First-principles data

WC predicts that KScS2 in R-3m has a ΔHf of -1.92 eV/atom.